initially bare CoSi2(111), ending in a Si-Co-Si trilayer, after adsorbing 16.4 O per nm², removal of one surface atom as SiO(g), 1.10 nm² cell by RPBE//r²SCAN+rVV10 (remark: not checked against measurements; a rebuilt layer, which a real surface needn't reach; an upper bound; r2SCAN+rVV10's magnetism here may be an artefact; the slab may be too thin) -> energy cost of removal at the easiest site found, with any ligands abstracted from the surface 3.86 eV
amorphous InGaZnO_x (In/Ga/Zn molar ratio 2/1/2), O atom (bonded to 3 In; 3.03 Å from the defect) at an O vacancy holding one H (charge +1; as H on metal; the missing O was bonded to 2 Ga and 1 Zn; nearest metals Ga at 1.7 Å, Zn at 2.1 Å, Ga at 2.8 Å, Zn at 2.9 Å and In at 3.4 Å) by LAK on r²SCAN geometries (remark: such values missed their lab check; a learned potential made the glass; includes a lasting rearrangement of the glass) -> ¹⁷O C_Q 3.96 MHz
amorphous InGaZnO_x (In/Ga/Zn molar ratio 5/1/3), In atom (bonded to 6 O; 3.45 Å from the defect) at an O vacancy holding two H (charge +2; as one H on metal and a hydroxyl; the missing O was bonded to 2 In, 1 Ga and 1 Zn; nearest metals In at 2.2 Å, Zn at 2.2 Å, In at 2.3 Å, Ga at 2.3 Å and In at 3.4 Å) by r2SCAN (remark: such values missed their lab check, which had only other elements; a learned potential made the glass; the sign means little, as η is near 1) -> ¹¹⁵In quadrupolar coupling constant C_Q 173 MHz, EFG asymmetry parameter η 0.94
breaking of the In-O bond in a cluster model of In2O3, In(OH)2(H2O)-OIn(OH)2(H2O), by HF with H3O⁺ participation in the aqueous phase, 3 further explicit waters, etchant at 1 mol/L, its parts already together, a path on which the metal first binds the new group by LC-ωPBE-D3(BJ)/SMD//B3LYP-D4 (remark: this method missed its lab check; a structure keeps a stray imaginary mode; includes the metal's uptake of water; the metal may hold too few waters; forms with a further bridge, which can be much lower, were left out) -> ΔG(INT1) at 25 °C relative to separated reactants (scissile bond intact, incoming non-water ligand coordinated to the metal) -140.0 kJ/mol
interstitially incorporated Ag in amorphous Ta2O5, charge +1, mean over cells by r²SCAN+rVV10 on r²SCAN geometries (remark: not checked against measurements; a learned potential made the glass; a lower path may be missing) -> diffusion barrier for 10 Å of travel starting at the global-minimum site 1.42 eV
a shorted capacitor of polar (Pca21) Hf0.5Zr0.5O2 (001) between Mo(110) electrodes, 8 cation planes thick, ordered alloy, bcc Mo strained to fit the film, abrupt single-domain model, polarization counted from cubic fluorite, with Y in place of all the outermost cations and 1/2 O removed for each outermost cation at its top interface, polarized toward the top interface by TASK on r²SCAN+rVV10 geometries (remark: not checked against measurements) -> top-contact Schottky barrier for electrons minus that of the stoichiometric contact -0.74 eV
borophosphosilicate glass with three B and two P to 14 Si (modelled as Si28B6P4O75), reaction B-O + HBr → B-Br + H-O of one molecule with one B-O bond, at one 1.38 Å bond picked as typical, with the attacked B bonded to 3 O, and the leaving O to 1 B and 1 P at an angle of 142° to the bond by r²SCAN on r²SCAN+rVV10 geometries (remark: not checked against measurements; the glass is a bond-switching model) -> E(pre-reaction complex) − E(empty glass) − E(free molecule) 0.30 eV
amorphous Ga-Zn-O with Ga:Zn = 5:1, O atom (bonded to 2 Ga and 1 Zn; 2.68 Å from the defect) at interstitial H (charge +1; as a hydroxyl; nearest metals Ga at 2.5 Å, Ga at 2.6 Å, Ga at 3.1 Å, Ga at 3.4 Å and Ga at 3.5 Å) by r2SCAN (remark: not checked against measurements; a learned potential made the glass; without the cell's charged background, about 0.2 eV higher per unit of positive charge; with the core hole its sign may differ) -> initial-state ΔBE(O 1s) vs. the O mean in the defect-free film -0.17 eV, initial-state contribution to the O 1s binding energy shift, referenced to the same atom with no defect present 0.15 eV
pristine p(2×2)-reconstructed Ge(100) with buckled dimers, C atom (in C2H5; bonded to 2 H and C, and to Ge of the surface; one of 2 alike) of the adsorbed product of the step ZnEt* → Zn* + Et* (earlier: ZnEt2 dissociates at its bond to Et), coverage 0.78 per nm² by PBEsol ΔSCF on r²SCAN+rVV10 geometries (remark: its lab check passed, but had no case like this; the product may have lower forms) -> C 1s core ionization energy (relative to the vacuum level of the surface with no adsorbate, calibrated using one experimental peak) 288.74 eV
the reaction TiCpCl3* → TiCl3* + (Cp)* on Al-terminated γ-TiAl(110) precovered with 7.3 CH3 per nm², 1.37 nm² cell by harmonic transition-state theory on r²SCAN+rVV10//rev-vdW-DF2 (remark: the same calculation in rev-vdW-DF2 missed its lab check on clean surfaces' barriers; the surface itself rearranges; the energy of spin polarization is rev-vdW-DF2's; the layer rearranges into a lower form than its reference; the saddle has no imaginary mode on a rigid slab; the program warned about an electronic state; counts from the reactant's rearranged layer; a lower path may have been missed; DFT didn't follow the whole path; the slab's lower magnetic state isn't used; may be too fast, as any rise to the separated fragments isn't counted) -> log10 of the rate constant of the forward reaction in s⁻¹ at 200 °C -4.7, log10 of the rate constant of the forward reaction in s⁻¹ at 300 °C -1.5, log10 of the rate constant of the forward reaction in s⁻¹ at 400 °C 0.7
ordered Hf0.5Zr0.5O2 (Pc), W-on-Hf substitution paired with H at an interstitial site, polar orthorhombic phase, Hf and Zr in alternate (001) planes, charge -1, spin 1, about C1 symmetry by r²SCAN on HSE06 geometries -> total net spin on hydrogen atoms 0.07 electrons, total net spin on hafnium atoms 0.03 electrons, total net spin on oxygen atoms 0.41 electrons, total net spin on tungsten atoms 1.41 electrons, total net spin on zirconium atoms 0.07 electrons
gas-phase ion-pair formation e⁻ + Mo(CO)5(py) → Mo(CO)4(py)⁻ + CO⁺ + e⁻, py: pyridine by ωB97M-V//ωB97X-D3(BJ) (remark: not checked against measurements) -> thermodynamic threshold (T = 0 K) 14.71 eV